{"compound": "gas-phase reaction Ti(NMe2)4 + H2 → TiH(NMe2)3 + HNMe2", "method": "transition-state theory on PBE0-D3(BJ)", "remark": "not checked against measurements", "base-10 logarithm of the per-molecule reaction rate in s⁻¹ at 200 °C and p(co-reactant) = 100 Pa": -8.4, "base-10 logarithm of the per-molecule reaction rate in s⁻¹ at 300 °C and p(co-reactant) = 100 Pa": -6.4, "base-10 logarithm of the per-molecule reaction rate in s⁻¹ at 400 °C and p(co-reactant) = 100 Pa": -4.9}
{"compound": "adsorbed CH2CO on Rh(211)", "method": "r²SCAN+rVV10//rev-vdW-DF2", "remark": "the same calculation in rev-vdW-DF2 missed its lab check on binding energies; the slab's lower magnetic state isn't used", "ΔG_ads (harmonic approximation, 200 °C, 10 Pa) [eV]": -1.10, "ΔG_ads (harmonic approximation, 300 °C, 10 Pa) [eV]": -0.82, "ΔG_ads (harmonic approximation, 400 °C, 10 Pa) [eV]": -0.54}
{"compound": "Co(0001) with 1 ML of H in fcc hollow sites", "system": "reaction BuSH → SH* + C4H9* (BuSH = butanethiol), 0.84 nm² cell, gas at 10 Pa", "method": "transition-state theory on rev-vdW-DF2//r²SCAN+rVV10", "remark": "this method missed its lab check on sticking probabilities; with estimated vibrations", "log10 of the rate constant from the adsorbed state in s⁻¹ at 250 °C": -6.4}
{"compound": "[Fe(C2H8N2)(OH)(H2O)3]²⁺ in aqueous solution", "system": "octahedral, sextet, ligand bound by 2 amine N; ligand, in any protonation state: ethylenediamine", "method": "B3LYP-D4/C-PCM with no outer waters", "Fe–N(amine) bond length [Å]": 2.151, "bond distance between iron and the hydroxyl oxygen [Å]": 1.841, "shortest iron–water bond length [Å]": 2.115, "longest Fe–OH2 bond length [Å]": 2.187}
{"compound": "bare Ir(111) surface", "system": "surface Ir atom (bonded to 9 Ir, and to C of the adsorbate; 0.1 Å above the adsorbate-free surface's top heavy atom) beside the adsorbed product of the step RuCp2 → Ru(C5H5)* + C5H5*, coverage 0.98 per nm²", "method": "r²SCAN ΔSCF on r²SCAN+rVV10 geometries", "remark": "its lab check passed, but had no case like this; the product may have lower forms", "Ir 4f7/2 core-level binding energy (CLBE, Fermi-level reference, aligned to one measured peak) [eV]": 60.53, "Ir 4f7/2 binding energy shift relative to the substrate peak [eV]": -0.28, "Ir 4f7/2 XPS shift due to initial-state effects, measured from the substrate's own peak [eV]": -0.41, "screening component of the substrate-referenced iridium 4f7/2 binding-energy shift [eV]": 0.13}
{"compound": "isolated Co adatom on Mo(100)", "method": "transition-state theory on r²SCAN+rVV10 with PBEsol's prefactor", "remark": "this method missed its lab check on barriers; functionals disagree on its spin; the slab's magnetism may be an artefact", "rate constant k_hop(25 °C) per path, second easiest direction [s⁻¹]": 7e-06, "rate constant k_hop(100 °C) per path, second easiest direction [s⁻¹]": 0.026, "rate constant k_hop(250 °C) per path, second easiest direction [s⁻¹]": 310, "rate constant k_hop(400 °C) per path, second easiest direction [s⁻¹]": 56000}
{"compound": "the reaction SiBr3CH3* → SiBr2CH3* + Br* on Si-terminated tetragonal WSi2(112)", "method": "harmonic transition-state theory on r²SCAN+rVV10//rev-vdW-DF2", "remark": "the same calculation in rev-vdW-DF2 missed its lab check on barriers", "log10 of the rate constant of the forward reaction in s⁻¹ at 200 °C": 6.3, "log10 of the rate constant of the forward reaction in s⁻¹ at 300 °C": 7.4, "log10 of the rate constant of the forward reaction in s⁻¹ at 400 °C": 8.2, "log10 of the reverse reaction rate per site in s⁻¹ at unit coverages and 300 °C": -7.2, "log10 of the reactive sticking coefficient at 300 °C": -5.1}
{"compound": "process e⁻ + MoF3(NH2) → MoF3 + NH2⁻ (dissociative attachment, gas phase)", "method": "r²SCAN-D4//ωB97X-D3(BJ)", "remark": "not checked against measurements", "thermodynamic threshold (T = 0 K) [eV]": 2.40}
{"compound": "the gas-phase dissociative electron attachment e⁻ + Zr(tBu)Cl3 → ZrCl3⁻ + tBu", "method": "B2GP-PLYP-D3(BJ)//ωB97X-D3(BJ)", "remark": "not checked against measurements; a ground state's spin is unsure; spin-contaminated", "thermodynamic threshold (T = 0 K) [eV]": 1.45}
{"compound": "pair of neutral He and Rb atoms in vacuum", "system": "lowest electronic state found, relative to the separate atoms", "method": "scalar-relativistic LDA", "remark": "not checked against measurements", "E_int at R = 0.07 Å [eV]": 8897.7, "E_int at R = 0.1 Å [eV]": 5214.8, "E_int at R = 0.125 Å [eV]": 3627.9, "E_int at R = 0.15 Å [eV]": 2634.1, "E_int at R = 0.2 Å [eV]": 1516.2, "E_int at R = 0.25 Å [eV]": 959.7}
{"compound": "SiH2(NHtBu)2 adsorbed on dried amorphous SiO2, with strained, exposed Si and 1.4 free OH per nm²", "system": "coverage 0.69 per nm², intact", "method": "rev-vdW-DF2//r²SCAN+rVV10", "remark": "the same calculation in r2SCAN+rVV10 missed its lab check; one small patch, and a learned potential made the glass; the surface is metastable, as it has a lower form", "binding energy to the surface (negative if bound) [eV]": -1.80}
{"compound": "reaction Co(iPr-amd)2* + H* → Co(iPr-amd)* + HiPr-amd* on Al/Co-terminated CoAl(110)", "system": "HiPr-amd: N,N'-diisopropylacetamidine, iPr-amd: N,N'-diisopropylacetamidinate", "method": "harmonic transition-state theory on r²SCAN+rVV10//rev-vdW-DF2", "remark": "the same calculation in rev-vdW-DF2 missed its lab check on barriers; the energy of spin polarization is rev-vdW-DF2's; the program warned about an electronic state; may be too high, as its change with spin is borrowed; the slab's lower magnetic state isn't used", "log10 of the forward rate coefficient in s⁻¹ per surface site at 200 °C, for unit coverages of the reactants": -10.7, "log10 of the forward rate coefficient in s⁻¹ per surface site at 300 °C, for unit coverages of the reactants": -6.9, "log10 of the forward rate coefficient in s⁻¹ per surface site at 400 °C, for unit coverages of the reactants": -4.2, "log10 of the reverse reaction rate per site in s⁻¹ at unit coverages and 300 °C": -11.4}
{"compound": "AlTi", "space_group": "P4/mmm", "system": "isolated [001] wire in vacuum, 0.45 nm in diameter,, indices of the four-atom cell, 4 atoms per repeat, as Al2Ti2", "method": "RPBE on rescaled r²SCAN geometries", "maximum atomic magnetic moment [μB]": 0.95, "lowest site magnetic moment (largest moment taken as positive) [μB]": -0.02, "summed site magnetic moments Σm_i per 4-atom cell [μB]": 1.86}
{"compound": "C", "space_group": "Fd-3m", "system": "Cu on C's site", "method": "r²SCAN with HSE06 band edges", "remark": "this method missed its lab check on levels", "zero-phonon line energy E_ZPL for capture of a hole by the defect with charge -1 [eV]": 2.89, "structural relaxation energy after a defect of charge -1 captures a hole [eV]": 0.20, "mean phonon energy Eph for capture of a hole by the -1 charge state [meV]": 106, "lower bound on the Huang–Rhys factor S for hole capture in charge state -1": 1.9, "classical hole capture barrier (q = -1) [eV]": 9.04, "300 K emission peak width (FWHM) for capture of a VBM hole by the -1 charge state [eV]": 0.35}
{"compound": "H-terminated Si(111) with one H per top-layer Si atom", "system": "etch step (*Si)SiBr3 + Br(g) → *Si• + SiBr4(g) (Br• breaking the last Si-Si back bond), 1.15 nm² cell", "method": "rev-vdW-DF2//r²SCAN+rVV10", "remark": "r2SCAN+rVV10 missed its lab check on barriers; a barrierless path may exist; its electronic state is in doubt; semilocal DFT tends to lower or remove radicals' barriers; without the halogen atom's spin-orbit coupling", "ΔETS (relative to the separated reactants) [eV]": -0.13}
{"compound": "the gas-phase dissociative ionization e⁻ + SnFCl3 → SnFCl2⁺ + Cl + 2 e⁻", "method": "r²SCAN-D4//ωB97X-D3(BJ)", "remark": "not checked against measurements", "thermodynamic threshold (T = 0 K) [eV]": 12.63}
{"compound": "the gas-phase dissociative ionization e⁻ + CuCp(OH2) → CuCp + H2O⁺ + 2 e⁻", "method": "PBE0-D3(BJ)//ωB97X-D3(BJ)", "remark": "not checked against measurements", "thermodynamic threshold (T = 0 K) [eV]": 13.25}
{"compound": "monoclinic HfO2", "space_group": "P2_1/c", "system": "interstitial C, in its lowest form at each charge", "method": "DFT-HSE06", "remark": "not checked against measurements", "charge-state transition level (2+/4+) referenced to the VBM [eV]": 2.30}
{"compound": "gaseous WCp2H2⁺", "system": "doublet, cation of: bis(cyclopentadienyl)dihydridotungsten", "method": "ωB97X-D3(BJ)", "W Hirshfeld charge [e]": 0.37, "Hirshfeld (stockholder) charge per cyclopentadienyl fragment [e]": 0.36, "partial charge (Hirshfeld) per terminal H on the central W [e]": -0.04, "net Hirshfeld spin population at the W site": 0.80, "Hirshfeld spin population on each cyclopentadienyl ligand": 0.09, "Hirshfeld spin density on each terminal H of the central W atom": 0.01}
{"compound": "gas-phase dissociation Hf(NMe2)2(NEtMe)⁻ → Hf(NMe2)(NEtMe)⁻ + NMe2", "method": "ωB97M-V//ωB97X-D3(BJ)", "remark": "not checked against measurements; more diffuse functions might bind the anion more", "fragmentation energy at 0 K [eV]": 3.85}
{"compound": "reactant complex of the gas-phase reaction HN(CH3)2 + SiF(OSiH3)3 → HF + Si(OSiH3)3(N(CH3)2)", "system": "singlet; second reactant: a molecular model of a fluoride; surface modeled: silica", "method": "PBE0-D3(BJ)//ωB97X-D3(BJ)", "remark": "not checked against measurements", "relative enthalpy at 298 K (vs. separated reactants) [kJ mol⁻¹]": -32.2}
{"compound": "layered hexagonal AlN co-doped with 4.17 cat% Mg and 4.17 cat% Sn, held flat", "system": "stress-free, one quasi-random Al44Mg2Sn2N48 cell", "method": "DFT (LDA)", "remark": "not checked against measurements", "ΔE vs. wurtzite (B4) [meV per formula unit]": 189.7}
{"compound": "Ni(CH2CHCH2)(ad) + H(ad) → Ni(ad) + CH3CHCH2(ad) on Ni/Si-terminated NiSi(111)", "method": "RPBE//rev-vdW-DF2", "remark": "the saddle is only one stage's, and another may be higher; DFT didn't follow the whole path", "activation energy Ea (reference: reactants adsorbed separately) [eV]": 1.19}
{"compound": "gas-phase dissociation Ru(C6H6)(cod)⁺ → Ru(C6H6)⁺ + cod", "system": "cod: 1,5-cyclooctadiene", "method": "ωB97M-V//ωB97X-D3(BJ)", "remark": "not checked against measurements", "fragmentation energy at 0 K [eV]": 3.57}